DFT results

bare (0001)-oriented cobalt surface, O atom (bonded to C, and to 3 Co of the surface) of intact adsorbed CF3COOH, surface concentration Γ = 1.19 nm⁻²; r2SCAN on r2SCAN+rVV10 geometries; initial-state Bader charge of O (no core hole): -1.12 e; QTAIM charge of O in the presence of the core hole, including the hole's charge: -0.74 e; local spin magnetic moment on O in the ground state: 0.12 μB; O local magnetic moment (spin part, with core hole): 0.04 μB; screening electrons gained by the adsorbate with the core hole (Bader count, which overstates charge transfer): 0.67
clean (110)-oriented GaAs surface, O atom (bonded to Ru) of intact adsorbed RuO4, surface concentration Γ = 0.74 nm⁻²; r2SCAN on r2SCAN+rVV10 geometries (remark: partly dissociated, with a bond stretched by over 18%; a bond of the surface opens); initial-state Bader charge of O (no core hole): -0.55 e
bare Ge(100), with buckled dimers (p(2×2)), O atom (bonded to C; O-C 1.14 Å; one of 5 alike) of intact adsorbed dicobalt hexacarbonyl tert-butylacetylene, coverage 0.78 per nm²; r2SCAN on r2SCAN+rVV10 geometries (remark: partly dissociated, with a bond stretched by over 18%); initial-state Bader charge of O (no core hole): -1.15 e; peak-to-peak variation of the initial-state oxygen 1s shift among like atoms: 0.60 eV
tetragonal Ta₄N₅ (I4/m), oxygen trapped by the nitrogen vacancy, most favorable of the nonequivalent N sites, O surrounded by 5 Ta and 1 N atoms; r2SCAN meta-GGA; net Bader charge of oxygen: -1.40 e; V_Bader(O): 11.2 Å3
bare α-quartz SiO2(0001), closed by siloxane bridges, surface O atom (bonded to 2 Si, and to Al of the adsorbate; 0.1 Å above the adsorbate-free surface's top heavy atom) beside intact adsorbed AlMe2(OiPr), coverage 0.70 per nm²; r2SCAN on r2SCAN+rVV10 geometries; initial-state Bader charge of O (no core hole): -1.65 e; QTAIM charge of O in the presence of the core hole, including the hole's charge: -0.95 e
(1̄11)-oriented monoclinic ZrO₂ after surface hydroxylation (4.5 × 10¹⁴ OH/cm² in bridging sites), O atom (bonded to N, and to Zr of the surface) of intact adsorbed N2O, surface concentration Γ = 0.75 nm⁻²; r2SCAN on r2SCAN+rVV10 geometries (remark: less sure, as electrons probably drifted into a level that the hole pulls down); QTAIM charge of O in the presence of the core hole, including the hole's charge: -0.26 e; screening electrons gained by the adsorbate with the core hole (Bader count, which overstates charge transfer): 0.20
rutile germanium oxide (P4₂/mnm), Pd_{Ge}, q = 0; r2SCAN meta-GGA; average net Bader charge of 6 oxygen atoms at a distance of 2.0 Å from the defect centre: -1.13 e; average net Bader charge of 2 germanium atoms at a distance of 2.9 Å from the defect centre: 2.59 e; average net Bader charge of 4 oxygen atoms at a distance of 3.3 Å from the defect centre: -1.29 e; average net Bader charge of 3 germanium atoms at a distance of 3.4 Å from the defect centre: 2.58 e
hydroxylated w-ZnO(101̄0), 3.0 OH_t + 3.0 OH_b + 3.0 H₂O per nm², surface O atom (bonded to H and Zn, and to Hf of the adsorbate; donating an H bond to O; 0.1 Å below the adsorbate-free surface's top heavy atom) beside the adsorbed product of the step O-H* + Hf(NMe2)4 → O-Hf(NMe2)3* + HNMe2, surface concentration Γ = 0.75 nm⁻²; r2SCAN on r2SCAN+rVV10 geometries (remark: the product may have lower forms); initial-state Bader charge of O (no core hole): -1.34 e; QTAIM charge of O in the presence of the core hole, including the hole's charge: -0.83 e
additional O atom in a-Ti₆₀Ni₄₀, in one cell, at the highest saddle of the easiest endless path, with nearby atoms Ti 1.93, Ni 1.96, Ti 1.97, Ti 2.08 Å away; r2SCAN meta-GGA (remark: a learned potential made the glass); Bader effective charge of O: -1.33 e; approximate volume change per added O atom: 4.8 Å3; change in net moment of the cell on inserting oxygen: 0.04 μB; maximum host-atom displacement (Ni atom): 0.71 angstrom
wurtzite beryllia (P6₃mc), Hᵢ-Li_{Be} complex, charge 0, atom: O with 1 H at 0.97 Å and 3 Be at 1.69 Å, 1.0 Å from the defect; r2SCAN meta-GGA; ground-state partial charge on oxygen from Bader analysis: -1.54 e; change in O Bader charge relative to the perfect crystal: 0.18 e
hydroxylated monoclinic (1̄11) HfO₂ with surface densities of 2.3 × 10¹⁴ cm⁻² terminal OH, 2.3 × 10¹⁴ cm⁻² bridging OH and 2.3 × 10¹⁴ cm⁻² H₂O, surface O atom (bonded to H and 3 Hf; donating an H bond to O; 1.4 Å below the adsorbate-free surface's top heavy atom) beside reacted hexafluoroacetylacetone (enol) (split into C5HF6O2 (on Hf) and H (on O)), surface concentration Γ = 0.76 nm⁻²; r2SCAN on r2SCAN+rVV10 geometries (remark: other products may be lower); initial-state Bader charge of O (no core hole): -1.38 e; QTAIM charge of O in the presence of the core hole, including the hole's charge: -0.86 e
tetragonal zirconium orthosilicate (ZrSiO₄) (I4₁/amd), Hᵢ-V_{O} complex, charge -1, atom: O with 1 Si at 1.62 Å and 2 Zr at 2.25 to 2.34 Å, 4.1 Å from the defect; r2SCAN meta-GGA (remark: the vacancy's electrons may be shared out unevenly); ground-state partial charge on oxygen from Bader analysis: -1.50 e; change in O Bader charge relative to the perfect crystal: -0.02 e
(3OH + H₂O)/AlN(0001) with one adsorbate on each top-layer Al, surface O atom (bonded to 2 H and Al; donating 2 H bonds to O; level with the adsorbate-free surface's top heavy atom; O-Al 1.79 Å) beside reacted acetic acid (split into C2H3O2 (on Al) and H (on O)), surface concentration Γ = 1.00 nm⁻²; r2SCAN on r2SCAN+rVV10 geometries (remark: the slab has an unscreened polarization field; the surface is metastable, as it has a lower form; other products may be lower); initial-state Bader charge of O (no core hole): -1.48 e; QTAIM charge of O in the presence of the core hole, including the hole's charge: -0.88 e
amorphous Al2O3 with 7.2 OH per nm², surface O atom (bonded to 3 Al; accepting an H bond from O; 2.9 Å below the adsorbate-free surface's top heavy atom) beside the adsorbed product of the step O-H* + TiCl4 → O-TiCl3* + HCl, coverage 0.90 per nm²; r2SCAN on r2SCAN+rVV10 geometries (remark: one small patch, and a learned potential made the glass; the surface is metastable, as it has a lower form; the product may have lower forms); initial-state Bader charge of O (no core hole): -1.63 e; QTAIM charge of O in the presence of the core hole, including the hole's charge: -0.94 e
rhombohedral lanthanum aluminum oxide, Ca_{La}, q = -1; r2SCAN meta-GGA; average net Bader charge of 3 oxygen atoms at a distance of 2.5 Å from the defect centre: -1.58 e; average net Bader charge of 6 oxygen atoms at a distance of 2.7 Å from the defect centre: -1.57 e; average net Bader charge of 3 oxygen atoms at a distance of 2.9 Å from the defect centre: -1.56 e; average net Bader charge of 4 aluminum atoms at a distance of 3.3 Å from the defect centre: 2.52 e
cubic nickel disilicide (NiSi₂) (Fm3̄m), oxygen trapped by the nickel vacancy, O at a site neighboring 2 Si; r2SCAN meta-GGA; net Bader charge of oxygen: -1.67 e; V_Bader(O): 11.8 Å3